{"formula": "Ca2Rh3Ni", "sg": "R-3m", "case": "+2% uniaxial strain along [1-100], other dimensions held", "xc": "r2SCAN", "remark": "without LO-TO splitting", "highest phonon wavenumber at q = 0 (without LO–TO splitting) [cm^-1]": 244}